Simulation summary

- Mo4S3SeTe4 (P3m1), +1.6% biaxial strain in the (0001) plane: r²SCAN+rVV10 strain perpendicular to the (0001) plane -0.850 %
- ε-TaN (P-62m), -1.6% biaxial strain parallel to (0001): r2SCAN strain perpendicular to the (0001) plane 0.797 %
- hexagonal GeO2, +1.5% biaxial strain parallel to (0001): r2SCAN strain perpendicular to the (0001) plane -0.691 %
- AgF (P63/mmc), +2.4% biaxial strain parallel to (0001): r2SCAN strain perpendicular to the (0001) plane -2.621 %
- Ba3Lu4O9 (R32), -2% biaxial strain in the (0001) plane: r2SCAN strain perpendicular to the (0001) plane 1.055 %
- AgAlS2 (P3m1), +3% biaxial strain in the (0001) plane: r2SCAN strain perpendicular to the (0001) plane -1.620 %
- CsSbCl6 (R-3), -1.2% biaxial strain in the (0001) plane: r2SCAN strain perpendicular to the (0001) plane 0.435 %
- ordered Sc0.5In0.5N (R-3m), -1.5% biaxial strain parallel to (0001): PBEsol strain perpendicular to the (0001) plane 0.807 %
- MgCN2 (R-3m), +1.5% biaxial strain in the (0001) plane: HSE06 strain perpendicular to the (0001) plane -0.449 %
- ZnAlPSe (R3m), +0.8% biaxial strain parallel to (0001): r2SCAN strain perpendicular to the (0001) plane -0.412 %
- HfSe2 (R-3m), +3% biaxial strain in the (0001) plane: HSE06+D3 strain perpendicular to the (0001) plane -1.419 %
- LaAuGa2 (R-3m), +1.5% biaxial strain parallel to (0001): r2SCAN strain perpendicular to the (0001) plane -1.517 %